crystal; space group; system; functional; remark; result; experiment
Hf2SnGeO8; I-4m2; [110], [001] shear strain component = +0.75%; vdW-DF2; -; CBM effective mass 0.44 mₑ; -
Ba2Pd4AuP3; P-4m2; -; r²SCAN; -; atomic volume 20.0 A^3/atom; -
Zn2VSe4; I-4; +2.4% (001) biaxial strain; MGGAC; -; "DOS within ~0.2 eV of EF 0.160 states/eV per atom; spin polarization ratio near the Fermi energy 100 %; largest single-site spin moment (m_max) 1.238 Bohr magnetons"; -
NbS2; R3m; -; vdW-DF-cx; -; DOS within ~0.2 eV of EF 0.668 states/eV per atom; -
Hf3Zr2MnGaSb2; Amm2; ↑↓↑↓ spin stacking of (001) planes; HSE; -; magnetization M 0.00 μB per atom; -
MgCd2Zn3Te6; Pmm2; -; GGA-PBEsol; doubtful; "average high-frequency dielectric constant 8.353; orientationally averaged refractive index in the long-wavelength limit 2.890"; -
TiIr; P4/mmm; -2.4% strain applied along the [001] axis; DFT-LDA; -; computed bandgap 0.00 eV; unstrained TiIr (phase not stated): band gap = 0 eV (a metal, no gap)
NbMo2C2; R-3m; -; SevenNet-l3i5 (machine-learned potential); without LO-TO splitting; top zone-centre optical mode 602 1/cm; -
Cu2GeO3; Imm2; -; HSE; doubtful: it relaxed to a cell whose proportions differ from the given one's by over 8%; computed bandgap 1.22 eV; -
Sr2BiTaO6; Amm2; -; MACE-MPA-0+D3(BJ) (machine-learned potential); doubtful: it relaxed to a cell whose proportions differ from the given one's by over 8%; lowest zone-centre optic mode frequency (negative when imaginary) -53.75 1/cm; -
Sn2PbSi5; Cmm2; -; LAK; doubtful: it includes the strain energy of another functional's geometry; E_f 0.29 eV per atom; -
TaNiPt; C2/m; pressurized to 6 GPa; MS2; doubtful: the average over energy may be far from the value at the Fermi level itself, and can even change the other way; DOS within ~0.4 eV of EF 0.465 states/eV per atom; -